{"formula": "gas-phase dissociation tBuSH⁻ (in loosely held pieces) → tBu⁻ + SH", "case": "parent molecule: tert-butanethiol", "xc": "ωB97M-V//ωB97X-D3(BJ)", "remark": "not checked against measurements; the ion is at best metastable", "reaction energy for dissociation at 0 K [eV]": 2.68}
{"formula": "gas-phase dissociation Rh(CNMe)⁻ → Rh + CNMe⁻ (as loosely held pieces)", "case": "CNMe: methyl isocyanide", "xc": "ωB97M-V//ωB97X-D3(BJ)", "remark": "not checked against measurements; unsure, as CCSD(T) disagrees; a ground state's spin is unsure; an atom's spin-orbit lowering may be too small", "reaction energy for dissociation at 0 K [eV]": 2.73}